Simulation summary

Al<sub>2</sub>InN<sub>3</sub> (Imm2, #44) ((010) in-plane biaxial strain of +1%, no out-of-plane cell relaxation) was studied in r²SCAN, where its calculated direct band gap equals 2.216 eV. Within r2SCAN+D3(BJ)-ATM, Ca<sub>3</sub>SrO<sub>4</sub> (Pm-3m, #221) is found to have a calculated direct band gap of 3.888 eV.